{"formula": "cubic YCa3As3", "sg": "P2_13", "xc": "r²SCAN", "enthalpy of formation [eV per atom]": -1.50}
{"formula": "triclinic SmCoSe2O6Cl", "sg": "P-1", "xc": "HSE", "remark": "4f levels left out", "calculated bandgap energy [eV]": 4.55}
{"formula": "rhombohedral In10Ca7", "sg": "R-3m", "xc": "r²SCAN", "L*": 82, "CIELAB a*": 0.00, "color parameter b*": 2, "CIELAB chroma C*": 2}
{"formula": "Cs2PdTeS", "sg": "Imm2", "xc": "r2SCAN+rVV10 shifted to the HSE06 gap", "calculated absorption onset relative to the band gap [eV]": 0.65, "direct-transition absorption onset at α = 10 × 10⁴ cm⁻¹ [eV]": 2.63, "α_direct at λ = 589 nm [per μm]": 0.00, "maximum theoretical PV efficiency for a 0.5-micrometer-thick absorber (direct absorption only) [%]": 8.9}
{"formula": "monoclinic Pr5C2Br9", "sg": "P2_1/c", "xc": "r2SCAN+rVV10", "electron effective mass along a direction 8° from [001] [mₑ]": 2.8, "conduction-band effective mass along b [mₑ]": 3.0, "electron effective mass m* along a direction tilted 8° from the reciprocal axis a* [mₑ]": 12}
{"formula": "CsGdFeO3", "sg": "P21/m", "xc": "r2SCAN+U", "largest local spin moment inside an integration sphere [Bohr magnetons]": 6.85, "stabilization energy of the best altermagnetic state over the best competing magnetic state [meV per magnetic atom]": -12}
{"formula": "CuSe3O9", "sg": "Cc", "xc": "r²SCAN", "E_hull [meV atom⁻¹]": 76, "cohesive energy [eV per atom]": 3.42, "density [g/cm3]": 3.65}
{"formula": "monoclinic BiSrF7", "sg": "P2_1/m", "xc": "r²SCAN", "incompressibility [GPa]": 52}
{"formula": "hexagonal Zn6GdLaSi3", "sg": "P-6", "case": "155Gd Mössbauer spectroscopy", "xc": "r²SCAN", "δ(Gd) relative to the SmPd3 source [mm/s]": 0.64, "quadrupole coupling eQV_zz at the Gd site [mm/s]": -1.54, "zz component of the Gd electric-field-gradient tensor in its principal axis system [×10²¹ V/m²]": -3.50, "Gd-site field-gradient asymmetry parameter": 0.00}
{"formula": "orthorhombic AlLiNa2As2", "sg": "Ibam", "xc": "r²SCAN", "splitting of the top two valence bands [eV]": 0.00}
{"formula": "Pr2O2(CN2)", "sg": "P-3m1", "xc": "r²SCAN", "B/G": 5.09, "longitudinal sound velocity [km s⁻¹]": 5.23, "vt [km s⁻¹]": 2.07, "mean sound velocity vm [km s⁻¹]": 2.34, "T_Debye [K]": 276, "theoretical minimum κL [W/mK]": 0.81}
{"formula": "trigonal Np2ScRb3O9", "sg": "P-3m1", "xc": "r²SCAN", "electron effective mass in the ab plane [mₑ]": 3.7, "electron effective mass along c [mₑ]": 12}
{"formula": "monoclinic C21H15FO2", "sg": "P2_1", "xc": "r2SCAN+rVV10", "hole effective mass at 3° from [101] [mₑ]": 9.8, "effective hole mass parallel to b [mₑ]": 10, "hole effective mass at 13° from [10−1] [mₑ]": 30}
{"formula": "monoclinic Cu2CeTl2S4", "sg": "C2/m", "xc": "r²SCAN", "DOS effective mass md* of the conduction band [mₑ]": 25, "300 K effective density of conduction-band states NC [cm^-3]": 3.2e+21, "CB1–CB2 separation [eV]": 0.00, "hole effective mass mp* [mₑ]": 2.0, "DOS effective mass m*_DOS (holes) [mₑ]": 4.6, "effective density of states in the valence band at 300 K [cm^-3]": 2.5e+20}
{"formula": "monoclinic K2RbOF", "sg": "P2_1/m", "xc": "r²SCAN", "first-neighbor distance r(K–F) [Å]": 2.60, "first-neighbor distance r(K–O) [Å]": 2.64, "first-neighbor distance r(Rb–F) [Å]": 2.81}
{"formula": "orthorhombic Rh2Sr3", "sg": "Cmmm", "xc": "r²SCAN", "remark": "metallic, and in good metals electrons carry most of the heat", "B/G": 1.93, "longitudinal sound velocity [km s⁻¹]": 3.44, "vt [km s⁻¹]": 1.90, "mean sound velocity vm [km s⁻¹]": 2.12, "T_Debye [K]": 198, "theoretical minimum κL [W/mK]": 0.40}